Simulation summary

With PET-MAD-S 1.6 (machine-learned potential), we obtain for Te replacing Sb (site 2 of 2) in Ba3Sb2O [#55] (1 in 16) a substitution energy of -0.81 eV. With r2SCAN+SOC, we obtain for Ga replacing Al (site 2 of 2) in Ag3CuAl2 [#156] (1 in 8) (remark: doubtful: it includes the strain energy of another functional's geometry) a substitution energy of 0.15 eV. Calculations on Br replacing O (site 5 of 5) in BaIrO3 [#15] (1 in 18) with DFT-r2SCAN (remark: doubtful) yield a substitution energy of 2.91 eV. With r2SCAN+rVV10, we obtain for N replacing O in Fe3AuO [#63] (1 in 6) (remark: doubtful: it includes the strain energy of another functional's geometry) a substitution energy of 2.08 eV.